| formula | system | theory | remark | ⟨σ<sub>ion</sub> v⟩ for Maxwellian electrons at kT_e = 2 eV [m³/s] | ⟨σ<sub>ion</sub> v⟩ for Maxwellian electrons at kT_e = 3 eV [m³/s] | ⟨σ<sub>ion</sub> v⟩ for Maxwellian electrons at kT_e = 5 eV [m³/s] | ⟨σ<sub>ion</sub> v⟩ for Maxwellian electrons at kT_e = 10 eV [m³/s] |
|---|---|---|---|---|---|---|---|
| gaseous YH2 | name: yttrium dihydride | binary-encounter-Bethe (BEB) theory on G0W0 levels//ωB97X-D3(BJ) | not checked against measurements | 1.6e-15 | 6.9e-15 | 2.6e-14 | 8.6e-14 |
| gaseous V(O)H3 | name: trihydridooxovanadium | binary-encounter-Bethe (BEB) theory on G0W0 levels//ωB97X-D3(BJ) | not checked against measurements | 9.4e-17 | 1e-15 | 7.6e-15 | 4.3e-14 |
| gaseous MoCp(NH2) | name: amido(cyclopentadienyl)molybdenum | binary-encounter-Bethe (BEB) theory on G0W0 levels//ωB97X-D3(BJ) | not checked against measurements | 2.6e-15 | 1.2e-14 | 5.1e-14 | 2e-13 |
| gaseous MgCp(CF3) | name: (cyclopentadienyl)(trifluoromethyl)magnesium | binary-encounter-Bethe (BEB) theory on Hartree-Fock orbitals with an ωB97M-V threshold | not checked against measurements | 4.2e-16 | 3.1e-15 | 1.9e-14 | 1e-13 |